Calculated properties

* cubic GeTe(110)/cubic ZrO₂(110), coincidence cell 3: r²SCAN+rVV10 ideal work of separation (W_sep) 0.856 J m⁻², shortest film–substrate distance 1.85 angstrom, dipole potential step across the interface 2.69 eV
* P-3m1 La2O3(01-11) on I4/mmm Sm2O2Te(101): r²SCAN+rVV10 with HSE06 band edges (remark: 4f levels left out) ΔE_v (La₂O₃ relative to Sm₂O₂Te) -2.70 eV, ΔE_c (La₂O₃ relative to Sm₂O₂Te) 0.549 eV
* tetragonal BaNb₇O₉(001)/body-centered tetragonal In(001): r²SCAN+rVV10 ideal work of separation (W_sep) 0.830 J m⁻², shortest film–substrate distance 2.81 angstrom, contact potential difference Φ(BaNb₇O₉) − Φ(In) -1.11 eV
* monoclinic Nb₂O₅(100) with a fcc Pd(111) overlayer: r²SCAN+rVV10 with HSE06 band edges (remark: this method failed a lab check: a barrier's change between two metals on one substrate) electron barrier height 0.464 eV, hole barrier height 3.64 eV